Calculated properties

4H-SiC (space group P63mc), W on C's site, 4H polytype, hexagonal (h) C site, neutral, W relaxed off the site, like an interstitial beside a vacancy, 1e20 defects/cm³; r2SCAN + T-matrix and Boltzmann transport (remark: this method missed its lab check); 300 K lattice thermal conductivity k_⊥c: 103 W/mK; κ_ph(300 K) along c: 95.9 W/mK